Simulation summary

Q: What does r²SCAN give for a (11-20)-oriented ordered Cd0.2Zn0.8Se0.2Te0.8 surface (space group R3m) (8.6 Å film)?
A: The ionization potential is 5.57 eV.

Q: What does HISS give for a (100)-oriented GeHgK2Se4 surface (space group I-42m) (11.9 Å film)?
A: The ionization potential is 6.34 eV.

Task: estimate the r²SCAN result for the (11-20) surface of SrCuBi (space group R3m) (9.1 Å film).
Answer: ionization potential 3.42 eV

Task: estimate the GGA-PBEsol result for a (11-20)-oriented BeMgSe2 surface (space group P3m1) (11.6 Å film).
Answer: ionization potential 5.76 eV

Q: What does HSE give for a (100)-oriented AgAl2CuTe4 surface (space group I-42m) (15.2 Å film)?
A: The ionization potential is 5.62 eV.

Task: estimate the HSE result for a (001)-oriented Br2CsIn surface (space group C2/c) (13.3 Å film).
Answer: ionization potential 4.81 eV

Q: What does r2SCAN+D3(BJ) give for an ultrathin sheet of ordered MoS0.5SeTe0.5 (space group Cm) (3 layers) (remark: doubtful)?
A: The ionization potential is 4.46 eV.

Task: estimate the HSE result for the (100) surface of CsCuSe (space group Cmcm) (10.9 Å film).
Answer: ionization potential 3.04 eV